Calculations on CoNi2PdAl4 (R-3m) with r²SCAN yield a plasma energy ħω_p of 4.66 eV, an rms band velocity at the Fermi level of 5.06 ×10⁵ m/s, a product of resistivity and mean free path of 13.3 ×10⁻¹⁶ Ω m², a min. plasma freq. of 3.66 eV, a ħω_p (max) of 5.08 eV and an electrical resistivity times electron mean free path (ρ·λ) for transport along the best axis of 11.4 ×10⁻¹⁶ Ω m².